Calculated properties

crystal & symmetry & theory & remark & enthalpy of mixing ΔH_mix with respect to pure I4/mmm indium and I4/mmm tin [meV/atom] \\
\hline
tetragonal InSn & P4/mmm & LDA & doubtful: it includes the strain energy of another functional's geometry & 6.282 \\